## AuCs2H6In [Cm]
PBEsol results
directionally averaged hole effective mass (harmonic mean): 1.085 m0
Voigt–Reuss–Hill shear modulus: 4.12 GPa
Hill Young's modulus EH: 10.64 GPa
Hill-averaged Poisson ratio: 0.291
longitudinal wave velocity of the polycrystalline aggregate: 1.709 km/s

## Cs2MgTe4Ti [I-42m]
r2SCAN results
directionally averaged hole effective mass (harmonic mean): 1.235 m0